Crystal; Space group; Theory; Result
Sr₃Bi₂; #164; r2SCAN; "ρ_calc 5.533 g/cm^3; mean nearest-neighbour distance 3.402 Å; lattice constant a 5.636 Å; c 7.428 Å; minimum Bi–neighbor distance d_min 3.346 Å"
ErPdO₂; #166; PBEsol; "ρ_calc 8.421 g/cm^3; mean nearest-neighbour distance 2.032 Å; lattice constant a 3.412 Å; c 17.93 Å; ⟨d⟩ from the Pd site to its 2 NNs 1.970 Å"